First-principles data

DFT (PBEsol) predicts that the band of the C-O stretch of CO bonded to Mo (the lower in wavenumber of 2 such; 2 modes per cell) at the reacting site after the step Mo(CO)6 → Mo(CO)5* + CO on hydroxylated m-HfO2(-111) with 2.3 terminal and 2.3 bridging OH groups per nm² (1.3 nm² cell) (remark: such values missed their lab check in r2SCAN+rVV10; the product may have lower forms) has an intensity-weighted ⟨ν̃_harm⟩ of 2006 cm-1. rev-vdW-DF2 predicts that the band of the symmetric C-H stretch of CH2 bonded to C and S (one mode per cell) at the reacting site after the step EtSH → SEt* + H* (EtSH dissociates at a bond to H) on pristine Co(0001) slab (0.8 nm² cell) (remark: such values missed their lab check in r2SCAN+rVV10; the product may have lower forms) has a harmonic normal-mode frequency of 2957 cm-1.